Calculated properties

formula & space group & system & theory & formation energy per atom [eV/atom] \\
\hline
VSe2H & R3m & sheet, 1 layer & vdW-DF3-opt1 & -0.56 \\